{"formula": "Ba4PN", "sg": "No. 10", "xc": "HSE", "remark": "doubtful: it includes the strain energy of another functional's geometry", "E_form [eV atom⁻¹]": -0.64}
{"formula": "Ba2Pb3SnS6", "sg": "No. 5", "xc": "r²SCAN", "E_form [eV atom⁻¹]": -1.22}
{"formula": "Li2GeF6", "sg": "P-31m", "xc": "r²SCAN+rVV10", "E_form [eV atom⁻¹]": -2.99}
{"formula": "Zr4Ag", "sg": "I4/mmm", "xc": "HSE", "E_form [eV atom⁻¹]": -0.02}
{"formula": "PtGeS", "sg": "No. 29", "xc": "LDA", "remark": "doubtful: it includes the strain energy of another functional's geometry", "E_form [eV atom⁻¹]": -0.73}
{"formula": "LuAg2", "sg": "I4/mmm", "xc": "GGA-PBEsol", "E_form [eV atom⁻¹]": -0.34}
{"formula": "Y2Ge2O7", "sg": "C2/m", "xc": "LDA", "E_form [eV atom⁻¹]": -2.93}
{"formula": "Ti2Ru3Bi2", "sg": "No. 160", "xc": "r²SCAN+SOC", "E_form [eV atom⁻¹]": -0.23}
{"formula": "NbNiCu2", "sg": "No. 59", "xc": "HSE", "remark": "doubtful: it includes the strain energy of another functional's geometry", "E_form [eV atom⁻¹]": 0.03}
{"formula": "AgTlSnCl3F3", "sg": "No. 1", "xc": "LAK", "remark": "doubtful: it includes the strain energy of another functional's geometry", "E_form [eV atom⁻¹]": -1.84}
{"formula": "KRb3Sr4BiAs3", "sg": "No. 107", "xc": "HSE", "E_form [eV atom⁻¹]": -0.85}
{"formula": "MgTi2Mo", "sg": "No. 123", "xc": "LAK", "E_form [eV atom⁻¹]": -0.02}
{"formula": "Mg4LaY", "sg": "No. 216", "xc": "r²SCAN+SOC", "E_form [eV atom⁻¹]": -0.13}
{"formula": "Ca2Ga3Si", "sg": "Cm", "xc": "HSE", "E_form [eV atom⁻¹]": -0.43}
{"formula": "NiSiS3", "sg": "C2/m", "xc": "rVV10", "E_form [eV atom⁻¹]": -0.62}
{"formula": "InAlZnO4", "sg": "No. 160", "xc": "r²SCAN", "E_form [eV atom⁻¹]": -2.33}
{"formula": "YAgO2", "sg": "No. 12", "xc": "GGA-PBEsol", "remark": "doubtful: it relaxed to a cell whose proportions differ from the given one's by over 8%", "E_form [eV atom⁻¹]": -2.31}
{"formula": "Sb3S2", "sg": "R-3m", "xc": "WC", "E_form [eV atom⁻¹]": -0.15}
{"formula": "ZrSn3Te8", "sg": "R-3m", "xc": "MS-B86bl", "remark": "doubtful: it includes the strain energy of another functional's geometry", "E_form [eV atom⁻¹]": -0.25}
{"formula": "chalcopyrite LiGaSe2", "xc": "mBEEF", "E_form [eV atom⁻¹]": -1.02}
{"formula": "Mg2Te3O", "sg": "No. 4", "xc": "HSE", "remark": "doubtful: it includes the strain energy of another functional's geometry", "E_form [eV atom⁻¹]": -1.06}
{"formula": "Hf2CuAl", "sg": "No. 47", "xc": "GGA-PBEsol", "E_form [eV atom⁻¹]": -0.20}
{"formula": "TiWGe4", "sg": "No. 22", "xc": "LDA", "E_form [eV atom⁻¹]": -0.24}
{"formula": "TiMnIrSn", "sg": "F-43m", "xc": "r²SCAN+rVV10", "E_form [eV atom⁻¹]": -0.43}